{"compound": "TiRuAl6", "space_group": "P4/mmm", "method": "rSCAN", "remark": "doubtful: it includes the strain energy of another functional's geometry", "formation enthalpy [eV per atom]": -0.41}
{"compound": "tetragonal Sc2HfInC", "space_group": "P4/mmm", "method": "r2SCAN+rVV10", "remark": "doubtful: it includes the strain energy of another functional's geometry", "formation enthalpy [eV per atom]": -0.77}
{"compound": "hexagonal In2CN2O2", "space_group": "P63/mmc", "method": "SevenNet-l3i5 (machine-learned potential)", "formation enthalpy [eV per atom]": -0.68}
{"compound": "tetragonal RbMgCsF4", "space_group": "I4mm", "method": "PBEsol", "formation enthalpy [eV per atom]": -3.10}